First-principles data

crystal	space group	case	method	remark	result
M'-YTaO4	-	hole-type charge carriers	r2SCAN+SOC	-	Seebeck coefficient α for a doping density of 1e+18/cm³ at 300 K 609 μV/K; Seebeck coefficient α for a doping density of 1e+19/cm³ at 300 K 412 μV/K; Seebeck coefficient α for a doping density of 1e+20/cm³ at 300 K 224 μV/K; Seebeck coefficient α for a doping density of 1e+21/cm³ at 300 K 87 μV/K
BaSi2	P4332	conduction electrons	r2SCAN+SOC	The undoped crystal's own electrons and holes change the coefficient by 10 μV/K or more up to 10¹⁹ per cm³ at 300 K, up to 10²⁰ at 600 K and up to 10²¹ at 900 K, and the second set's often at heavier doping and lower temperature too. Those values, of which some even have their sign reversed, hang on the gap, and on giving electrons and holes the same relaxation time. r2SCAN usually makes a gap too narrow. HSE06 gives these bands a gap of 0.36 eV	Seebeck coefficient α for a doping density of 1e+18/cm³ at 300 K 71 μV/K; Seebeck coefficient α for a doping density of 1e+19/cm³ at 300 K -350 μV/K; Seebeck coefficient α for a doping density of 1e+20/cm³ at 300 K -220 μV/K; Seebeck coefficient α for a doping density of 1e+21/cm³ at 300 K -77 μV/K
AgZnAsO4	I-4	conduction electrons	HSE06+SOC	-	Seebeck coefficient α for a doping density of 1e+18/cm³ at 300 K -366 μV/K; Seebeck coefficient α for a doping density of 1e+19/cm³ at 300 K -179 μV/K; Seebeck coefficient α for a doping density of 1e+20/cm³ at 300 K -52 μV/K
Ba3Si2P4	C2/c	electrons	HSE06+SOC	-	Seebeck coefficient α for a doping density of 1e+18/cm³ at 300 K -425 μV/K; Seebeck coefficient α for a doping density of 1e+19/cm³ at 300 K -233 μV/K; Seebeck coefficient α for a doping density of 1e+20/cm³ at 300 K -84 μV/K; Seebeck coefficient α for a doping density of 1e+21/cm³ at 300 K -36 μV/K
K2Al2O3F2	C2/m	hole-type charge carriers	HSE06+SOC	-	Seebeck coefficient α for a doping density of 1e+18/cm³ at 300 K 672 μV/K; Seebeck coefficient α for a doping density of 1e+19/cm³ at 300 K 474 μV/K; Seebeck coefficient α for a doping density of 1e+20/cm³ at 300 K 276 μV/K; Seebeck coefficient α for a doping density of 1e+21/cm³ at 300 K 88 μV/K
Ba3(BO3)P	P63/mmc	hole-type charge carriers	HSE06+SOC	-	Seebeck coefficient α for a doping density of 1e+18/cm³ at 300 K 643 μV/K; Seebeck coefficient α for a doping density of 1e+19/cm³ at 300 K 444 μV/K; Seebeck coefficient α for a doping density of 1e+20/cm³ at 300 K 246 μV/K; Seebeck coefficient α for a doping density of 1e+21/cm³ at 300 K 55 μV/K
trigonal K2GeF6	-	hole-type charge carriers	HSE06+SOC	The holes are so heavy that they may hop rather than move in bands, which the calculation assumes	Seebeck coefficient α for a doping density of 1e+18/cm³ at 300 K 887 μV/K; Seebeck coefficient α for a doping density of 1e+19/cm³ at 300 K 689 μV/K; Seebeck coefficient α for a doping density of 1e+20/cm³ at 300 K 490 μV/K; Seebeck coefficient α for a doping density of 1e+21/cm³ at 300 K 292 μV/K
Sc2(CN2)3	R-3c	conduction electrons	r2SCAN+SOC	-	Seebeck coefficient α for a doping density of 1e+18/cm³ at 300 K -746 μV/K; Seebeck coefficient α for a doping density of 1e+19/cm³ at 300 K -548 μV/K; Seebeck coefficient α for a doping density of 1e+20/cm³ at 300 K -350 μV/K; Seebeck coefficient α for a doping density of 1e+21/cm³ at 300 K -157 μV/K
CdC2O4·3H2O	P-1	electrons	HSE06+SOC	The electrons are so heavy that they may hop rather than move in bands, which the calculation assumes	Seebeck coefficient α for a doping density of 1e+18/cm³ at 300 K -744 μV/K; Seebeck coefficient α for a doping density of 1e+19/cm³ at 300 K -546 μV/K; Seebeck coefficient α for a doping density of 1e+20/cm³ at 300 K -347 μV/K; Seebeck coefficient α for a doping density of 1e+21/cm³ at 300 K -149 μV/K
Ag2SnF6	P42/mnm	electrons	HSE06+SOC	-	Seebeck coefficient α for a doping density of 1e+18/cm³ at 300 K -407 μV/K; Seebeck coefficient α for a doping density of 1e+19/cm³ at 300 K -216 μV/K; Seebeck coefficient α for a doping density of 1e+20/cm³ at 300 K -70 μV/K
Tl2TiF6	P-3m1	hole-type charge carriers	HSE06+SOC	-	Seebeck coefficient α for a doping density of 1e+18/cm³ at 300 K 670 μV/K; Seebeck coefficient α for a doping density of 1e+19/cm³ at 300 K 472 μV/K; Seebeck coefficient α for a doping density of 1e+20/cm³ at 300 K 279 μV/K; Seebeck coefficient α for a doping density of 1e+21/cm³ at 300 K 121 μV/K
rhombohedral BiAlO3	R3c	hole-type charge carriers	HSE06+SOC	-	Seebeck coefficient α for a doping density of 1e+18/cm³ at 300 K 709 μV/K; Seebeck coefficient α for a doping density of 1e+19/cm³ at 300 K 511 μV/K; Seebeck coefficient α for a doping density of 1e+20/cm³ at 300 K 316 μV/K; Seebeck coefficient α for a doping density of 1e+21/cm³ at 300 K 143 μV/K
Bi4Ti3O12	I4/mmm	electrons	r2SCAN+SOC	-	Seebeck coefficient α for a doping density of 1e+18/cm³ at 300 K -422 μV/K; Seebeck coefficient α for a doping density of 1e+19/cm³ at 300 K -232 μV/K; Seebeck coefficient α for a doping density of 1e+20/cm³ at 300 K -80 μV/K; Seebeck coefficient α for a doping density of 1e+21/cm³ at 300 K -43 μV/K
Cu3VTeS3	R3m	holes	HSE06+SOC	-	Seebeck coefficient α for a doping density of 1e+18/cm³ at 300 K 420 μV/K; Seebeck coefficient α for a doping density of 1e+19/cm³ at 300 K 228 μV/K; Seebeck coefficient α for a doping density of 1e+20/cm³ at 300 K 84 μV/K; Seebeck coefficient α for a doping density of 1e+21/cm³ at 300 K 47 μV/K
As2Se2S	C2/m	hole-type charge carriers	HSE06+SOC	-	Seebeck coefficient α for a doping density of 1e+18/cm³ at 300 K 524 μV/K; Seebeck coefficient α for a doping density of 1e+19/cm³ at 300 K 328 μV/K; Seebeck coefficient α for a doping density of 1e+20/cm³ at 300 K 156 μV/K; Seebeck coefficient α for a doping density of 1e+21/cm³ at 300 K 48 μV/K
KAsO2	Pbcm	hole-type charge carriers	HSE06+SOC	The holes are so heavy that they may hop rather than move in bands, which the calculation assumes	Seebeck coefficient α for a doping density of 1e+18/cm³ at 300 K 762 μV/K; Seebeck coefficient α for a doping density of 1e+19/cm³ at 300 K 563 μV/K; Seebeck coefficient α for a doping density of 1e+20/cm³ at 300 K 367 μV/K; Seebeck coefficient α for a doping density of 1e+21/cm³ at 300 K 183 μV/K